| Compound | Symmetry | Method | Mean distance from Al to its 9 nearest neighbours [Å] |
|---|---|---|---|
| HfV2AlIn3 | Fmm2 | r2SCAN | 2.780 |